Computed values

| compound | space group | case | method | remark | result |
|---|---|---|---|---|---|
| SnBaS2 | Pm | at 300 kelvin | r2SCAN+rVV10 | - | intragranular κ_lat along the a axis (grain size 100 nm) 1.9 W/m-K; intragranular κ_lat along the b axis (grain size 100 nm) 2.4 W/m-K; lattice thermal conductivity along the c axis within a single 100 nm grain 2.0 W/m-K |
| InGeTe3 | P-31m | free holes | r2SCAN + spin-orbit coupling | The undoped crystal's own electrons and holes change the coefficient by 10 μV/K or more up to 10¹⁸ per cm³ at 600 K and up to 10¹⁹ at 900 K, and the second set's often at heavier doping and lower temperature too. Those values, of which some even have their sign reversed, hang on the gap, and on giving electrons and holes the same relaxation time. r2SCAN usually makes a gap too narrow. HSE06 gives these bands a gap of 0.78 eV | Seebeck coefficient (1e+18 cm⁻³ doping, 300 K) 362 μV K⁻¹; Seebeck coefficient (1e+19 cm⁻³ doping, 300 K) 182 μV K⁻¹; Seebeck coefficient (1e+20 cm⁻³ doping, 300 K) 104 μV K⁻¹; Seebeck coefficient (1e+21 cm⁻³ doping, 300 K) 64 μV K⁻¹ |